| formula | space group | system | functional | computed bandgap energy [eV] |
|---|---|---|---|---|
| Zn2HfSiO6 | R3 | at 4 GPa | WC | 3.56 |
| strontium tin silicide SrSnSi2 | P4/mmm | at 0.5 GPa | revPBE | 0.00 |
| ordered In1.5Al0.5O3 | R3 | on the lattice of Ga3AlO6 | AM05 | 2.84 |
| VPtSe4 | P2/m | on the lattice of VPtS4 | LDA | 0.00 |